## orthorhombic CoSO₄ [Cmcm, #63], 600 K
r²SCAN+U results
lattice thermal conductivity within one 100 nm grain (a): 3.6 W/(m K)
lattice thermal conductivity within one 100 nm grain (b): 2.4 W/(m K)
lattice thermal conductivity within one 100 nm grain (c): 2.6 W/(m K)

## orthorhombic SrMgO₂ [Pnma, #62], 600 K
DFT-r2SCAN results
lattice thermal conductivity within one 100 nm grain (a): 3.0 W/(m K)
lattice thermal conductivity within one 100 nm grain (b): 4.3 W/(m K)
lattice thermal conductivity within one 100 nm grain (c): 2.2 W/(m K)

## spodiosite-type Ca₂(AsO₄)Cl, 300 K
DFT-r2SCAN results
lattice thermal conductivity within one 100 nm grain (a): 1.6 W/(m K)
lattice thermal conductivity within one 100 nm grain (b): 2.8 W/(m K)
lattice thermal conductivity within one 100 nm grain (c): 1.7 W/(m K)

## beta-MoO3 [P21/c], at 600 K
DFT-r2SCAN results
lattice thermal conductivity within one 100 nm grain (a): 2.2 W/(m K)
lattice thermal conductivity within one 100 nm grain (b): 2.3 W/(m K)
lattice thermal conductivity within one 100 nm grain (c): 4.3 W/(m K)